Computed values

Q: What does HISS give for a C substitutional on S in Zr2PS2 (No. 166) (1 in 14)?
A: The electronic DOS in a window of about ±0.4 eV centered on the Fermi energy is 0.188 states/eV per atom.

Q: What does r²SCAN give for the (10-10) Mo6Nb surface (No. 148) (10.2 Å film)?
A: The mean nearest-neighbor separation is 2.631 Å, the distance between the top and bottom atomic planes of the slab is 9.328 Å and the shortest interatomic distance d_min is 2.496 Å.

Q: What does r²SCAN give for the (010) Ni3Te2Se4 surface (No. 12) (5.5 Å film)?
A: The surface energy γ is 0.6 J/m².

Q: What does PBEsol give for the (100) surface of MgNiSi (P4/nmm) (9.6 Å film)?
A: The work function φ is 4.4 eV.

Q: What does r²SCAN give for a neutral Ru vacancy (next to 6 Hf and 6 Ru) in HfWRuC (P-6m2) (32-atom cell)?
A: The electronic DOS in a window of about ±0.4 eV centered on the Fermi energy is 0.531 states/eV per atom.

Q: What does PBEsol give for Al2In3P4As (No. 44)?
A: The lowest optical-branch frequency at the BZ center (negative for an imaginary mode) is 51.48 cm⁻¹.

Task: estimate the rev-vdW-DF2 result for the (100) surface of Ga2SbS4 (I4/m) (3.6 Å film).
Answer: electronic DOS in a window of about ±0.2 eV centered on the Fermi energy 0.733 states/eV per atom

Task: estimate the r²SCAN result for the neutral Ca self-interstitial in NbCa5N4F2 (No. 38) (36-atom cell).
Answer: electronic DOS in a window of about ±0.4 eV centered on the Fermi energy 0.116 states/eV per atom

Task: estimate the rMS-RPBEl result for InAuMgCa (No. 12) (remark: doubtful: it includes the strain energy of another functional's geometry).
Answer: formation energy from the elements -0.6 eV per atom

Task: estimate the MS-PBEl result for the (110) AgYLaMg surface (No. 99) (10.6 Å film).
Answer: work function φ 3.2 eV

Task: estimate the r²SCAN result for the (100) Mg5Sb surface (No. 65) (11.1 Å film).
Answer: work function φ 3.7 eV

Q: What does rVV10 give for a two-dimensional crystal of MoSSe (No. 160) (2 layers) (remark: doubtful)?
A: The E_vac − E_CBM is 3.9 eV.

Q: What does r²SCAN give for a neutral Nb vacancy (site 4 of 4) in Nb2MoAlC2 (P3m1) (48-atom cell) (remark: doubtful: the cells may differ in a second way, such as a distortion that only some of them made, so their differences needn't come from the stated change)?
A: The maximum atomic displacement in the host lattice is 0.132 Å.

Task: estimate the PBEsol result for the (11-20) BiSn2Au surface (No. 160) (6.4 Å film).
Answer: surface energy γ 0.5 J/m²

Q: What does HSE06 give for Sn3ZrS4Se4 (No. 12)?
A: The calculated largest gap near EF is 0.819 eV and the calculated HOMO-LUMO gap is 0.819 eV.

Q: What does r²SCAN give for NbZrSe4 (No. 10)?
A: The electronic DOS in a window of about ±0.2 eV centered on the Fermi energy is 0.428 states/eV per atom.

Q: What does r²SCAN give for the (101) In4Pt surface (No. 125) (6.4 Å film) (remark: doubtful: it includes the strain energy of another functional's geometry)?
A: The surface energy γ is 0.7 J/m².

Q: What does r²SCAN give for the (001) InLa2 surface (No. 62) (14.6 Å film) (remark: doubtful: it includes the strain energy of another functional's geometry)?
A: The surface energy γ is 0.9 J/m².

Q: What does HSE06+D3(BJ) give for a two-dimensional crystal of ReMo2Se6 (No. 8) (1 layer) (remark: doubtful: it includes the strain energy of another functional's geometry)?
A: The formation energy from the elements is -0.4 eV per atom.

Task: estimate the HSE06 result for a neutral Cu interstitial in Ba4Bi2O (P21/m) (28-atom cell).
Answer: calculated largest gap near EF 0.952 eV and calculated HOMO-LUMO gap 0.000 eV

Q: What does r²SCAN give for the (0001) surface of Co2AuSn4 (R-3m) (9.0 Å film)?
A: The electronic DOS in a window of about ±0.2 eV centered on the Fermi energy is 0.493 states/eV per atom.

Task: estimate the PET-OMAD-S (machine-learned potential) result for K5RbAs2 (No. 156).
Answer: lowest optical-branch frequency at the BZ center (negative for an imaginary mode) 42.30 cm⁻¹

Task: estimate the HSE06 result for Si substituting for Al (next to 1 C and 3 N) in Al6C3N2 (R-3m) (1 in 24).
Answer: calculated largest gap near EF 0.522 eV and calculated HOMO-LUMO gap 0.000 eV

Task: estimate the r²SCAN result for the (110) surface of Hf3Fe2Cu (P4/mmm) (8.7 Å film).
Answer: electronic DOS in a window of about ±0.2 eV centered on the Fermi energy 0.728 states/eV per atom